Computed values

When an O atom (of a hydroxyl; neighbours Zn at 2.05 Å (which has 4 O), In at 2.12 Å (5 O); H at 0.967 Å; 0.97 Å from the defect) at interstitial H (charge +1; as a hydroxyl; nearest metals In at 2.5 Å, Zn at 2.6 Å, Zn at 2.8 Å, Ga at 2.9 Å and Zn at 3.2 Å) in low-density a-InGaZnO₄ (ρ = 5.53 g/cm³) (1 eV broadening, energy scale calibrated to ZnO's measured peak) is calculated with r²SCAN with half a core hole (remark: such values missed their lab check; a learned potential made the glass), the photon energy at which the O K-edge absorption cross section first reaches 0.25 Mb is 532.91 eV, the center of gravity of the O K-edge absorption from 528 to 548 eV is 539.79 eV, the X-ray absorption peak energy Ep (O K edge, 1st of 3 peaks) is 536.0 eV, the O K-edge XAS peak position (peak 2 of 3) is 542.4 eV and the O K-edge absorption peak energy (3rd of 3 peaks) is 546.6 eV.